DFT results

gas-phase dissociative ionization e⁻ + tBuNHNH2 → CH3C(CH2)(CH3)NHNH2⁺ (rearranged) + H + 2 e⁻, parent molecule: tert-butylhydrazine
functional: PBE0-D3(BJ)//ωB97X-D3(BJ)
thermochemical threshold energy at 0 K: 8.81 eV